Simulation summary

| Crystal | Space group | System | Method | Remark | Result |
|---|---|---|---|---|---|
| Fe₁₁Mn₆Sm₂C₃ | R3̄m | - | PBE | - | lattice constant a 8.707 Å; lattice constant c 12.36 Å |
| Al₂Zr₅C₃ | R3̄m | -0.8% uniaxial strain along [0001] | PBEsol | - | lattice constant a 3.308 Å; lattice constant c 51.02 Å; density 5.626 g/cm³; mean distance to the nearest neighbour 2.421 Å; shortest distance from C to its first shell of neighbours 2.240 Å; longest distance from C to its first shell of neighbours 2.366 Å |
| ZrMg₂O₄ | Imma | - | PBEsol | - | lattice constant a 6.049 Å; lattice constant b 6.300 Å; lattice constant c 8.659 Å; density 4.103 g/cm³; mean distance to the nearest neighbour 2.037 Å |
| PtVTe₄ | C2/m | -0.75% uniaxial strain along [001] | PBE+D3(BJ) | - | lattice constant a 13.09 Å; lattice constant b 3.821 Å; lattice constant c 6.813 Å; density 8.541 g/cm³; mean distance to the nearest neighbour 2.692 Å; shortest distance from Te to its first shell of neighbours 2.688 Å |
| WPb2 | P6222 | at 0.5 GPa | PBE | - | lattice constant a 5.558 Å; lattice constant c 7.623 Å; density 14.61 g/cm³; mean distance to the nearest neighbour 2.992 Å; shortest distance from W to its first shell of neighbours 2.992 Å; longest distance from W to its first shell of neighbours 3.235 Å |
| MoHfO₅ | Pm | +0.75% biaxial strain in the (001) plane | PBEsol | - | lattice constant a 3.940 Å; lattice constant b 3.791 Å; lattice constant c 6.441 Å; density 6.191 g/cm³; mean distance to the nearest neighbour 1.880 Å; shortest distance from O to its first shell of neighbours 1.767 Å |
| Nb₂RuVO₈ | Immm | +1% biaxial strain in the (001) plane | PBEsol | doubtful | lattice constant a 5.962 Å; lattice constant b 6.703 Å; lattice constant c 6.652 Å; density 5.820 g/cm³; mean distance to the nearest neighbour 1.977 Å; shortest distance from Ru to its first shell of neighbours 1.997 Å |
| PdAuSn8 | C222 | +2% biaxial strain in the (001) plane | PBEsol | - | lattice constant a 6.594 Å; lattice constant b 11.73 Å; lattice constant c 6.387 Å; density 8.421 g/cm³; mean distance to the nearest neighbour 2.808 Å; shortest distance from Pd to its first shell of neighbours 2.795 Å |
| Ga₂Co₆Mn₃Sb | P3̄m1 | - | PBE | - | lattice constant a 4.109 Å; lattice constant c 10.09 Å; density 8.770 g/cm³; mean distance to the nearest neighbour 2.469 Å |
| AlGaIn₂S₆ | P6̄m2 | at 4 GPa | PBEsol | - | lattice constant a 3.890 Å; lattice constant c 15.09 Å; density 4.358 g/cm³; mean distance to the nearest neighbour 2.392 Å; shortest distance from S to its first shell of neighbours 2.246 Å; longest distance from S to its first shell of neighbours 2.620 Å |
| SrBaSb₄O₁₂ | P2/m | - | PBE | - | lattice constant a 5.374 Å; lattice constant b 9.311 Å; lattice constant c 5.676 Å; density 5.285 g/cm³; mean distance to the nearest neighbour 2.093 Å; β of the conventional cell 90.06 ° |
| MoW₂NbSi₈ | P2/m | +1.5% biaxial strain in the (010) plane | LDA | - | lattice constant a 6.502 Å; lattice constant b 3.164 Å; lattice constant c 8.635 Å; density 7.882 g/cm³; mean distance to the nearest neighbour 2.619 Å; shortest distance from Mo to its first shell of neighbours 2.614 Å |